Computed values

Compound & Space group & Theory & Calculated direct–fundamental bandgap difference (optimally tuned hybrid functional) [eV] \\
\hline
GeWO4 & C2/c & an optimally tuned hybrid (PBE-based, with a spin-orbit correction) & 0.00 \\
ScTlOF2 & P4/mmm & an optimally tuned hybrid (PBE-based, with a spin-orbit correction) & 0.80 \\
zinc oxide ZnO & - & an optimally tuned hybrid (PBE-based, with a spin-orbit correction) & 0.00 \\
LiNbO3-type SnZnO3 & - & an optimally tuned hybrid (PBE-based, with a spin-orbit correction) & 0.00 \\
WTiSb2O8 & P1 & an optimally tuned hybrid (PBE-based, with a spin-orbit correction) & 0.02 \\
strontium zinc phosphide SrZn2P2 & P-3m1 & an optimally tuned hybrid (PBE-based, with a spin-orbit correction) & 0.25 \\
PSeCl & P2_1/c & an optimally tuned hybrid (PBE-based, with a spin-orbit correction) & 0.02 \\
LiCa3NbN4 & P-1 & an optimally tuned hybrid (PBE-based, with a spin-orbit correction) & 0.14 \\
ZnBa2TeO6 & Fm-3m & an optimally tuned hybrid (PBE-based, with a spin-orbit correction) & 0.00 \\
sodium silver sulfide NaAgS & P4/nmm & an optimally tuned hybrid (PBE-based, with a spin-orbit correction) & 0.00 \\
thallium gold chloride TlAuCl4 & C2/c & an optimally tuned hybrid (PBE-based, with a spin-orbit correction) & 0.00 \\
GaLuGeO5 & Pbam & an optimally tuned hybrid (PBE-based, with a spin-orbit correction) & 0.09 \\
lithium arsenide LiAs & P2_1/c & an optimally tuned hybrid (PBE-based, with a spin-orbit correction) & 0.26 \\